DFT results

With GGA-PBEsol, we obtain for K₂Na₄BiAs (Pmm2) a computed band-gap energy of 0.00 eV. Calculations on Mn2CoSn3 (Cmmm) with LDA (VWN) (remark: doubtful: the result may owe much to the strain of another method's geometry) yield a magnetic moment per atom of 0.89 μ_B/atom. With PET-OMat-S (machine-learned potential), we obtain for MgZn₂Se₃ (I-4m2) a volume of 24.7 Å^3/atom. Calculations on Be2Cd3SSe4 (Imm2) with vdW-DF2 yield a volume of 25.1 Å^3/atom. Calculations on MnCo₂Sn₃ (Cmmm) (+1% (100) biaxial strain) with r2SCAN meta-GGA (remark: doubtful: the cells may be in different spin or electronic states, so their differences needn't come from the stated change) yield a lowest ω_opt(Γ) (< 0 if imaginary) of 89.25 1/cm. Calculations on CsRbHCl (R3m) (+0.8% biaxial strain in the (0001) plane) with TPSS yield a computed band-gap energy of 3.79 eV. Calculations on WMo3 (Immm) with HSE06 hybrid DFT yield a computed band-gap energy of 0.00 eV. Calculations on Au₂Ag₂SnSb (R3m) with r2SCAN meta-GGA yield a mass density of 10.35 g/cm3, an average nearest-neighbor distance ⟨d_NN⟩ of 2.762 Å, an a-axis length of 4.468 Å, a cell length c of 23.66 Å and an avg. NN distance at the Ag site (10 neighbors) of 3.034 Å. With PBEsol0+SOC, we obtain for CsRbCd2P2 (P4mm) a computed smallest valence-to-conduction band gap at the same k-point of 1.865 eV, a Voigt–Reuss–Hill shear modulus of 16.97 GPa, an aggregate Young's modulus Y (VRH) of 41.74 GPa, a C11 of 70.96 GPa, a C12 of 12.72 GPa and a C13 of 13.85 GPa. Calculations on Ba₂Ta₂O₇ (Imma) with HSE06 hybrid DFT yield a volume of 14.8 Å^3/atom. With r2SCAN meta-GGA, we obtain for Cs₂AcLaSe₄ (P2/m) a highest Γ-point phonon frequency of the simulation cell of 151.0 1/cm. Calculations on ZrTaNb₂ (Fm-3m) with optB88-vdW yield a density of states N(E) averaged over approximately E_F ± 0.2 eV of 1.706 states/eV per atom and a ⟨v_F⟩ of 4.396 10⁵ m/s. With r2SCAN+D3(BJ), we obtain for La₂C₂SO (Cm) (remark: doubtful: it includes the strain energy of another functional's geometry) an alloy formation enthalpy from the C2/m parent compounds LaCO and LaCS of 143.3 meV/atom. Calculations on Ag₂InAlS₂Se₂ (C2) with HSE06 hybrid DFT yield a mass density of 4.870 g/cm3, an average nearest-neighbor distance ⟨d_NN⟩ of 2.407 Å, an a-axis length of 8.405 Å, a cell length b of 11.14 Å, a cell length c of 5.889 Å and a β (conventional cell) of 134.2 degrees. Calculations on AgCu₅Sn₂ (Amm2) with MACE-MPA-0 (machine-learned potential) yield a formation energy of 0.04 eV atom⁻¹. With WC, we obtain for Nb₅Ru (P4/mmm) (-0.8% [100] uniaxial strain) a density of states N(E) averaged over approximately E_F ± 0.2 eV of 0.800 states/eV per atom. Calculations on InPSnS (R3m) with PET-OMat-S (machine-learned potential) yield a formation energy of -0.16 eV atom⁻¹. With r2SCAN meta-GGA, we obtain for MnGaGe (P4/nmm) a volume of 15.8 Å^3/atom. Calculations on TiZrB₂ (Amm2) with r2SCAN+rVV10 yield a formation energy of -0.79 eV atom⁻¹. With r2SCAN meta-GGA, we obtain for TiPd (Pmma) (in the TiAg lattice) an average nearest-neighbor distance ⟨d_NN⟩ of 2.793 Å and an avg. NN distance at the Pd site (12 neighbors) of 2.888 Å. Calculations on V₅Pd (Cmmm) (-1.5% [001] uniaxial strain) with SevenNet-l3i5 (machine-learned potential) yield a volume of 13.8 Å^3/atom. Calculations on Cr₇Ge (Pm-3) (+1% (001) biaxial strain) with PET-OMat-S (machine-learned potential) yield a volume of 12.0 Å^3/atom. Calculations on CaPdGa₂Sn (I4mm) with DFT-LDA yield a density of states N(E) averaged over approximately E_F ± 0.2 eV of 0.361 states/eV per atom. Calculations on AgNaSn₂Cl₆ (R3) with WC (remark: without LO-TO splitting) yield a highest Γ-point phonon frequency of 235 1/cm. With HSE12s, we obtain for molybdenum diarsenide (MoAs₂) (P6₃/mmc) (in the CrAs₂ lattice) a density of states N(E) averaged over approximately E_F ± 0.2 eV of 0.048 states/eV per atom. Calculations on Ba2CuS3 (Immm) with r2SCAN meta-GGA (remark: without LO-TO splitting) yield a highest Γ-point phonon frequency of 293 1/cm. With r2SCAN meta-GGA, we obtain for Ca₂PdAu (Fm-3m) a bulk modulus B of 58 GPa. Calculations on CoNi₂Ga (P4/mmm) with PET-OMat-S (machine-learned potential) yield a formation energy of -0.19 eV atom⁻¹. With r2SCAN+rVV10, we obtain for ZnGa4As4S (R3m) an orientationally averaged effective hole mass (harmonic average) of 0.168 mₑ. With GGA-PBEsol, we obtain for Ti₃C₂Al (P6₃/mmc) a volume of 12.4 Å^3/atom. With DD-r2SCANH, we obtain for NaLaTe₂ (R-3m) a computed smallest valence-to-conduction band gap at the same k-point of 3.188 eV. With GGA-PBEsol, we obtain for TiTaMoAl (F-43m) (remark: without LO-TO splitting) a highest Γ-point phonon frequency of 329 1/cm.